DFT results

When an O atom (neighbours In at 2.08 Å (which has 5 O), In at 2.09 Å (5 O), In at 2.18 Å (6 O); 2.96 Å from the defect) at an O vacancy (charge +1; the missing O was bonded to 3 In and 1 Ga; nearest metals Ga at 1.8 Å, In at 2.4 Å, In at 2.4 Å, In at 2.5 Å and Ga at 3.6 Å) in amorphous In-Ga-Zn-O (In:Ga:Zn = 2:1:2) is calculated with r²SCAN (remark: a learned potential made the glass; this form is never the stable one in HSE06), the net s spin on the atom (in its PAW sphere) is 0.005 electrons and the net p spin on the atom (in its PAW sphere) is 0.041 electrons. When a Ga atom (neighbours O at 1.83, 1.85 and 1.88 Å; nearest metal Zn at 2.68 Å; 3.48 Å from the defect) with the most spin in its sphere at an O vacancy holding one H (charge 0; as H on metal; the missing O was bonded to 2 Ga and 2 Zn; nearest metals Ga at 1.8 Å, Zn at 2.6 Å, Zn at 2.8 Å, Zn at 3.3 Å and Ga at 3.4 Å) in amorphous gallium-zinc oxide (1:2 Ga:Zn) is calculated with HSE06 on r²SCAN geometries (remark: a learned potential made the glass; this form is never the stable one in HSE06), the net s spin on the atom (in its PAW sphere) is 0.082 electrons, the net p spin on the atom (in its PAW sphere) is 0.111 electrons and the net d spin on the atom (in its PAW sphere) is 0.014 electrons. We ran r²SCAN on an In atom (neighbours O at 2.06, 2.12, 2.13, 2.24, 2.27 and 2.60 Å; nearest metal Ga at 3.11 Å; 4.0 Å from the defect) at an O vacancy holding one H (charge 0; as H on metal; the missing O was bonded to 2 Ga and 1 Zn; nearest metals Ga at 1.8 Å, Ga at 2.0 Å, Zn at 2.3 Å, In at 3.4 Å and In at 3.9 Å) in low-density a-InGaZnO₄ (ρ = 5.24 g/cm³) (remark: a learned potential made the glass; it may ionize in a larger cell; this form is never the stable one in HSE06) and found that its net s spin on the atom (in its PAW sphere) is 0.003 electrons, its net p spin on the atom (in its PAW sphere) is 0.000 electrons and its net d spin on the atom (in its PAW sphere) is 0.000 electrons. We ran r²SCAN on an O atom (neighbours Zn at 1.85 Å (which has 3 O), In at 2.07 Å (4 O), In at 2.17 Å (6 O); 3.17 Å from the defect) at an O vacancy (charge +1; the missing O was bonded to 1 In, 1 Ga and 1 Zn; nearest metals Ga at 1.6 Å, In at 2.3 Å, Zn at 2.6 Å, Ga at 3.4 Å and Zn at 3.5 Å) in amorphous In-Ga-Zn-O (In:Ga:Zn = 2:1:1) (remark: a learned potential made the glass; this form is never the stable one in HSE06) and found that its net s spin on the atom (in its PAW sphere) is 0.004 electrons and its net p spin on the atom (in its PAW sphere) is 0.067 electrons. We ran HSE06 on r²SCAN geometries on an O atom (neighbours Ga at 1.80 Å (which has 4 O), Zn at 1.89 Å (3 O), Zn at 2.05 Å (4 O); 2.66 Å from the defect) at an O vacancy holding two H (charge +1; as two H on metals; the missing O was bonded to 2 In, 1 Ga and 1 Zn; nearest metals In at 2.1 Å, In at 2.1 Å, Ga at 2.3 Å, Zn at 2.8 Å and Ga at 3.3 Å) in amorphous In-Ga-Zn-O (In:Ga:Zn = 3:1:2) (remark: a learned potential made the glass; this form is never the stable one in HSE06) and found that its net s spin on the atom (in its PAW sphere) is 0.003 electrons and its net p spin on the atom (in its PAW sphere) is 0.089 electrons. We ran LAK on r²SCAN geometries on a Ga atom (neighbours O at 1.80, 1.81, 1.84 and 1.93 Å; nearest metal Zn at 3.07 Å; 4.36 Å from the defect) at an O vacancy (charge +1; the missing O was bonded to 2 Ga and 1 Zn; nearest metals Ga at 1.7 Å, Ga at 2.2 Å, Ga at 3.1 Å, Zn at 3.3 Å and Zn at 3.4 Å) in amorphous In-Ga-Zn-O (In:Ga:Zn = 1:1:2) (remark: a learned potential made the glass; this form is never the stable one in HSE06) and found that its net s spin on the atom (in its PAW sphere) is 0.004 electrons, its net p spin on the atom (in its PAW sphere) is 0.005 electrons and its net d spin on the atom (in its PAW sphere) is 0.002 electrons. We ran LAK on r²SCAN geometries on a Ga atom (neighbours O at 1.93, 1.94, 1.99 and 2.09 Å; nearest metal Zn at 2.90 Å; 1.97 Å from the defect) with the most spin in its sphere at an O vacancy (charge +1; the missing O was bonded to 1 In, 1 Ga and 1 Zn; nearest metals Ga at 2.0 Å, Zn at 2.0 Å, In at 2.9 Å, Ga at 3.1 Å and Ga at 3.2 Å) in amorphous In-Ga-Zn-O (In:Ga:Zn = 1:2:1) (remark: a learned potential made the glass; this form is never the stable one in HSE06) and found that its net s spin on the atom (in its PAW sphere) is 0.093 electrons, its net p spin on the atom (in its PAW sphere) is 0.096 electrons and its net d spin on the atom (in its PAW sphere) is 0.006 electrons. We ran HSE06 on r²SCAN geometries on an O atom (neighbours Ga at 1.80 Å (which has 4 O), Ga at 1.94 Å (5 O), Ga at 1.97 Å (3 O); 2.9 Å from the defect) at an O vacancy holding one H (charge 0; as H on metal; the missing O was bonded to 2 Ga and 2 Zn; nearest metals Ga at 1.9 Å, Zn at 2.1 Å, Ga at 2.1 Å, Zn at 3.2 Å and Ga at 3.2 Å) in amorphous Ga-Zn oxide (Ga:Zn = 2:1) (remark: a learned potential made the glass; this form is never the stable one in HSE06) and found that its net s spin on the atom (in its PAW sphere) is 0.004 electrons and its net p spin on the atom (in its PAW sphere) is 0.046 electrons. When an O atom (neighbours Ga at 1.80 Å (which has 3 O), Ga at 1.91 Å (5 O), In at 2.28 Å (6 O); 2.0 Å from the defect) at an O vacancy (charge +1; the missing O was bonded to 3 Ga; nearest metals Ga at 1.7 Å, Ga at 1.9 Å, Ga at 2.2 Å, Ga at 3.4 Å and Ga at 3.5 Å) in amorphous indium-gallium oxide (1:5 In:Ga) is calculated with r²SCAN (remark: a learned potential made the glass; this form is never the stable one in HSE06), the net s spin on the atom (in its PAW sphere) is 0.005 electrons and the net p spin on the atom (in its PAW sphere) is 0.066 electrons. We ran HSE06 on r²SCAN geometries on an O atom (neighbours Zn at 1.97 Å (which has 4 O), In at 2.15 Å (5 O), In at 2.22 Å (6 O), In at 2.28 Å (5 O); 5.39 Å from the defect) at an O vacancy holding one H (charge 0; as H on metal; the missing O was bonded to 2 In and 2 Zn; nearest metals In at 2.0 Å, Zn at 2.1 Å, In at 2.2 Å, Zn at 2.3 Å and Zn at 3.0 Å) in amorphous indium-zinc oxide (1:1 In:Zn) (remark: a learned potential made the glass; it may ionize in a larger cell; this form is never the stable one in HSE06) and found that its net s spin on the atom (in its PAW sphere) is 0.006 electrons and its net p spin on the atom (in its PAW sphere) is 0.063 electrons. When an In atom (neighbours O at 2.10, 2.14, 2.15, 2.20, 2.20 and 2.62 Å; nearest metal Zn at 3.20 Å; 4.19 Å from the defect) at interstitial H (charge 0; as H on metal; nearest metals In at 2.3 Å, Ga at 2.3 Å, In at 2.4 Å, Ga at 2.4 Å and Ga at 2.9 Å) in amorphous In-Ga-Zn-O (In:Ga:Zn = 2:2:1) is calculated with LAK on r²SCAN geometries (remark: a learned potential made the glass; this form is never the stable one in HSE06), the net s spin on the atom (in its PAW sphere) is 0.002 electrons, the net p spin on the atom (in its PAW sphere) is 0.005 electrons and the net d spin on the atom (in its PAW sphere) is 0.003 electrons. We ran HSE06 on r²SCAN geometries on an In atom (neighbours O at 2.13, 2.17, 2.20, 2.23, 2.29 and 2.44 Å; nearest metal Ga at 3.29 Å; 5.29 Å from the defect) at an O vacancy (charge +1; the missing O was bonded to 3 Ga; nearest metals Ga at 1.7 Å, Ga at 2.1 Å, Ga at 2.4 Å, Ga at 3.4 Å and In at 3.6 Å) in amorphous In-Ga-Zn-O (In:Ga:Zn = 1:4:1) (remark: a learned potential made the glass; this form is never the stable one in HSE06) and found that its net s spin on the atom (in its PAW sphere) is 0.002 electrons, its net p spin on the atom (in its PAW sphere) is 0.001 electrons and its net d spin on the atom (in its PAW sphere) is 0.001 electrons. When a Ga atom (neighbours O at 1.80, 1.83 and 1.89 Å; nearest metal Ga at 2.74 Å; 1.8 Å from the defect) with the most spin in its sphere at an O vacancy holding one H (charge 0; as H on metal; the missing O was bonded to 3 Ga; nearest metals Ga at 1.6 Å, Ga at 1.8 Å, Ga at 2.0 Å, Ga at 3.5 Å and Ga at 3.5 Å) in amorphous gallium-zinc oxide (5:1 Ga:Zn) is calculated with LAK on r²SCAN geometries (remark: a learned potential made the glass; the structure isn't a minimum in HSE06; this form is never the stable one in HSE06), the net s spin on the atom (in its PAW sphere) is 0.080 electrons, the net p spin on the atom (in its PAW sphere) is 0.108 electrons and the net d spin on the atom (in its PAW sphere) is 0.010 electrons. When an H atom (neighbours Ga at 1.70 Å (which has 3 O), Zn at 1.70 Å (3 O); nearest O at 2.61 and 2.76 Å) at an O vacancy holding one H (charge 0; as H on metal; the missing O was bonded to 2 Ga and 2 Zn; nearest metals Zn at 1.9 Å, Ga at 2.1 Å, Ga at 2.1 Å, Zn at 2.3 Å and Zn at 3.2 Å) in amorphous gallium-zinc oxide (1:1 Ga:Zn) is calculated with r²SCAN (remark: a learned potential made the glass; this form is never the stable one in HSE06), the net s spin on the atom (in its PAW sphere) is 0.007 electrons. We ran LAK on r²SCAN geometries on a Ga atom (neighbours O at 1.88, 1.88 and 1.92 Å; H at 1.66 Å; nearest metal In at 2.96 Å; 1.66 Å from the defect) at an O vacancy holding one H (charge 0; as H on metal; the missing O was bonded to 2 In, 1 Ga and 1 Zn; nearest metals Ga at 1.9 Å, In at 2.4 Å, Zn at 2.5 Å, In at 2.6 Å and In at 3.6 Å) in amorphous In-Ga-Zn-O (In:Ga:Zn = 3:2:1) (remark: a learned potential made the glass; it may ionize in a larger cell; this form is never the stable one in HSE06) and found that its net s spin on the atom (in its PAW sphere) is -0.006 electrons, its net p spin on the atom (in its PAW sphere) is 0.010 electrons and its net d spin on the atom (in its PAW sphere) is 0.015 electrons. When an In atom (neighbours O at 2.10, 2.13, 2.19, 2.27 and 2.45 Å; H at 1.99 Å; nearest metal Ga at 3.00 Å; 1.99 Å from the defect) at an O vacancy holding one H (charge 0; as H on metal; the missing O was bonded to 1 In and 2 Ga; nearest metals Ga at 1.6 Å, Ga at 1.9 Å, In at 2.5 Å, Zn at 3.3 Å and In at 3.5 Å) in amorphous In-Ga-Zn-O (In:Ga:Zn = 1:3:2) is calculated with r²SCAN (remark: a learned potential made the glass; it may ionize in a larger cell; this form is never the stable one in HSE06), the net s spin on the atom (in its PAW sphere) is 0.026 electrons, the net p spin on the atom (in its PAW sphere) is 0.029 electrons and the net d spin on the atom (in its PAW sphere) is 0.008 electrons. We ran LAK on r²SCAN geometries on an In atom (neighbours O at 2.06, 2.07, 2.10, 2.13 and 2.24 Å; nearest metal Zn at 3.20 Å; 5.04 Å from the defect) at an O vacancy (charge +1; the missing O was bonded to 2 Ga and 1 Zn; nearest metals Ga at 1.7 Å, Zn at 2.6 Å, Zn at 3.1 Å, Ga at 3.2 Å and Zn at 3.5 Å) in amorphous In-Ga-Zn-O (In:Ga:Zn = 1:3:6) (remark: a learned potential made the glass; this form is never the stable one in HSE06) and found that its net s spin on the atom (in its PAW sphere) is 0.008 electrons, its net p spin on the atom (in its PAW sphere) is 0.004 electrons and its net d spin on the atom (in its PAW sphere) is 0.001 electrons. When an In atom (neighbours O at 2.08, 2.09, 2.18, 2.21 and 2.46 Å; nearest metal Zn at 2.99 Å; 2.4 Å from the defect) at an O vacancy (charge +1; the missing O was bonded to 4 In; nearest metals In at 1.7 Å, In at 2.2 Å, In at 2.3 Å, In at 2.4 Å and Zn at 3.7 Å) in amorphous In-Ga-Zn-O (In:Ga:Zn = 5:1:6) is calculated with r²SCAN (remark: a learned potential made the glass; it may ionize in a larger cell; this form is never the stable one in HSE06), the net s spin on the atom (in its PAW sphere) is 0.015 electrons, the net p spin on the atom (in its PAW sphere) is 0.002 electrons and the net d spin on the atom (in its PAW sphere) is 0.004 electrons. We ran HSE06 on r²SCAN geometries on an O atom (neighbours Ga at 1.85 Å (which has 3 O), Zn at 1.97 Å (4 O), Zn at 2.03 Å (4 O), Zn at 2.04 Å (4 O); 2.83 Å from the defect) at an O vacancy (charge +1; the missing O was bonded to 1 Ga and 2 Zn; nearest metals Ga at 1.7 Å, Zn at 1.9 Å, Zn at 2.0 Å, Ga at 3.1 Å and Zn at 3.2 Å) in amorphous gallium-zinc oxide (1:5 Ga:Zn) (remark: a learned potential made the glass; this form is never the stable one in HSE06) and found that its net s spin on the atom (in its PAW sphere) is 0.005 electrons and its net p spin on the atom (in its PAW sphere) is 0.046 electrons. When an In atom (neighbours O at 2.07, 2.09, 2.11 and 2.18 Å; nearest metal Zn at 3.25 Å; 2.33 Å from the defect) at an O vacancy (charge +1; the missing O was bonded to 1 In, 1 Ga and 1 Zn; nearest metals Ga at 1.7 Å, In at 2.3 Å, Zn at 2.4 Å, In at 2.9 Å and Zn at 3.2 Å) in amorphous In-Ga-Zn-O (In:Ga:Zn = 4:2:3) is calculated with r²SCAN (remark: a learned potential made the glass; it may ionize in a larger cell; this form is never the stable one in HSE06), the net s spin on the atom (in its PAW sphere) is 0.010 electrons, the net p spin on the atom (in its PAW sphere) is 0.006 electrons and the net d spin on the atom (in its PAW sphere) is 0.005 electrons. We ran r²SCAN on an In atom (neighbours O at 2.14, 2.14, 2.19, 2.19, 2.20 and 2.31 Å; nearest metal Zn at 3.03 Å; 4.34 Å from the defect) at an O vacancy (charge +1; the missing O was bonded to 3 In; nearest metals In at 1.8 Å, In at 2.3 Å, In at 3.4 Å, In at 3.6 Å and In at 3.7 Å) in amorphous indium-zinc oxide (2:1 In:Zn) (remark: a learned potential made the glass; it may ionize in a larger cell; this form is never the stable one in HSE06) and found that its net s spin on the atom (in its PAW sphere) is 0.003 electrons, its net p spin on the atom (in its PAW sphere) is 0.002 electrons and its net d spin on the atom (in its PAW sphere) is 0.001 electrons. We ran LAK on r²SCAN geometries on an O atom (neighbours Ga at 1.83 Å (which has 3 O), Ga at 1.85 Å (4 O), Ga at 1.85 Å (4 O); 3.69 Å from the defect) at an O vacancy holding one H (charge 0; as H on metal; the missing O was bonded to 3 Ga; nearest metals Ga at 1.7 Å, Ga at 1.8 Å, Ga at 2.4 Å, Ga at 3.0 Å and Ga at 3.2 Å) in glassy Ga₂O₃ (remark: a learned potential made the glass; this form is never the stable one in HSE06) and found that its net s spin on the atom (in its PAW sphere) is 0.006 electrons and its net p spin on the atom (in its PAW sphere) is 0.079 electrons. We ran r²SCAN on an In atom (neighbours O at 2.06, 2.10, 2.14, 2.15 and 2.16 Å; nearest metal Ga at 3.13 Å; 3.86 Å from the defect) at an O vacancy (charge +1; the missing O was bonded to 1 In and 2 Ga; nearest metals In at 2.1 Å, Ga at 2.3 Å, Ga at 2.4 Å, In at 3.1 Å and Ga at 3.5 Å) in amorphous indium-gallium oxide (1:2 In:Ga) (remark: a learned potential made the glass; this form is never the stable one in HSE06) and found that its net s spin on the atom (in its PAW sphere) is 0.002 electrons, its net p spin on the atom (in its PAW sphere) is 0.000 electrons and its net d spin on the atom (in its PAW sphere) is 0.000 electrons. When an O atom (neighbours Zn at 1.91 Å (which has 4 O), Zn at 1.92 Å (4 O), Zn at 1.92 Å (4 O); 2.51 Å from the defect) with the most spin in its sphere at interstitial H (charge 0; as H on metal; nearest metals Zn at 1.7 Å, Zn at 1.8 Å, Zn at 2.1 Å, Zn at 3.0 Å and Zn at 3.1 Å) in amorphous In-Zn oxide (In:Zn = 1:5) is calculated with r²SCAN (remark: a learned potential made the glass; the structure isn't a minimum in HSE06; this form is never the stable one in HSE06), the net s spin on the atom (in its PAW sphere) is 0.003 electrons and the net p spin on the atom (in its PAW sphere) is 0.137 electrons. We ran LAK on r²SCAN geometries on an O atom (neighbours Ga at 1.89 Å (which has 5 O), Zn at 2.04 Å (4 O), Ga at 2.08 Å (5 O), In at 2.25 Å (5 O); H at 2.21 Å; 2.21 Å from the defect) at interstitial H (charge 0; as H on metal; nearest metals Zn at 1.8 Å, Zn at 2.1 Å, Ga at 2.4 Å, Zn at 2.4 Å and Zn at 2.9 Å) in amorphous In-Ga-Zn oxide (In:Ga:Zn = 1:1:4) (remark: a learned potential made the glass; this form is never the stable one in HSE06) and found that its net s spin on the atom (in its PAW sphere) is 0.004 electrons and its net p spin on the atom (in its PAW sphere) is 0.100 electrons. We ran LAK on r²SCAN geometries on an O atom (neighbours Zn at 1.91 Å (which has 4 O), In at 2.06 Å (3 O), In at 2.16 Å (6 O), Zn at 2.21 Å (5 O); 3.43 Å from the defect) at an O vacancy holding one H (charge 0; as H on metal; the missing O was bonded to 2 In, 1 Ga and 1 Zn; nearest metals Ga at 2.0 Å, In at 2.1 Å, In at 2.2 Å, Zn at 2.4 Å and In at 3.4 Å) in amorphous In-Ga-Zn oxide (In:Ga:Zn = 5:1:3) (remark: a learned potential made the glass; this form is never the stable one in HSE06) and found that its net s spin on the atom (in its PAW sphere) is 0.003 electrons and its net p spin on the atom (in its PAW sphere) is 0.051 electrons.